First-principles data

At the r2SCAN+D4 level, AsSe₃ [C2/c, no. 15] (NSP calculation) shows a calculated density of 4.31 g/cc.